Calculated properties

1. HfN$_{3}$VZr (space group P$\bar{3}$m1, trigonal), Ti on the Zr site, 16.7% Ti doping: GGA-PBE (remark: doubtful: the cells may differ in a second way, such as a distortion that only some of them made, so their differences needn't come from the stated change) unit cell dimension a 3.153 Å, c-axis lattice parameter 15.04 Å, average bond length at the dopant site (6 nearest neighbors) 2.245 Å, relative change in volume per atom -0.869 %
2. BiSbTe$_{3}$ (space group R3m, rhombohedral), two-dimensional crystal, 2-layer: PBE+D3(BJ) ⟨d$_{NN}$⟩ 3.056 Å, thickness d from the bottommost to the topmost atom 17.58 Å, mean interlayer d-spacing 10.11 Å
3. Bi$_{2}$InSbTe$_{6}$ (space group Cm, monoclinic), two-dimensional crystal, layer number N = 1: DFT-LDA (remark: doubtful) electron affinity 4.81 eV
4. S (0 0 1) (space group Cmmm, orthorhombic), thickness t = 10.3 Å: GGA-PBE calculated E$_{g}$ 0.00 eV [observed: bulk S (native sulfur, Fddd): band gap 2.6 eV (approximate)]
5. cuprite (Cu$_{2}$O), (1 1 1)-oriented surface, thickness t = 12.2 Å: GGA-PBEsol E$_{surf}$ 0.91 J/m2
6. Cu3Al4 (space group C2/m), (100) surface, 8.8 Å film: GGA-PBE (remark: doubtful) electronic density of states near the Fermi level (within about 0.2 eV) 0.394 states/eV per atom
7. AlAs$_{4}$Ga$_{3}$ (space group I222, orthorhombic), neutral Al antisite on the As site, biaxial ε$_{∥}$ = +0.5% on (100), 32 atoms/cell: GGA-PBEsol mean outward NN displacement Δr around the defect 0.063 Å, maximum atomic displacement in the host lattice 0.121 Å
8. GeSi (space group P$\bar{3}$m1, trigonal), neutral Si antisite on the Ge site, cell size N$_{atoms}$ = 36: GGA-PBE mean outward NN displacement Δr around the defect -0.043 Å, maximum atomic displacement in the host lattice 0.047 Å
9. NbSi2, (0001) film, about 13 Å thick, with Ta for the outermost Nb: vdW-DF2 electron work function 4.21 eV
10. Sb$_{2}$SeTe$_{2}$, S on the Se site in a sheet, sublattice concentration 1/7: GGA-PBE (remark: doubtful) ionization potential (IP) 5.02 eV
11. CoNi$_{4}$Si$_{4}$Ti$_{3}$ (space group Pm, monoclinic), neutral Ni vacancy (site 4 of 4), cell size N$_{atoms}$ = 24: GGA-PBEsol mean outward NN displacement Δr around the defect -0.017 Å, maximum atomic displacement in the host lattice 0.088 Å
12. AgCuNi$_{4}$Sn$_{2}$ (space group P4/mmm, tetragonal): r²SCAN electronic density of states near the Fermi level (within about 0.4 eV) 0.517 states/eV per atom
13. vacancy-ordered double perovskite Cl$_{6}$Cs$_{2}$Te (1 1 1), thickness t = 18.1 Å: HSE ionization potential (IP) 6.66 eV
14. H$_{2}$ScTa (space group Pmmm, orthorhombic), Bi on the Sc site, 12.5% Bi doping, -0.75% biaxial strain in the (001) plane ({001} in the parent tetragonal cell): GGA-PBE electronic density of states near the Fermi level (within about 0.4 eV) 0.404 states/eV per atom
15. SnGe7Si4 (space group P3m1), neutral Si vacancy (site 3 of 4), 48-atom cell: GGA-PBEsol mean outward NN displacement Δr around the defect -0.496 Å, maximum atomic displacement in the host lattice 1.897 Å
16. AlCu (11$\bar{2}$0) (space group R$\bar{3}$m, rhombohedral), thickness t = 6.9 Å: EAM (force field) E$_{surf}$ 1.47 J/m2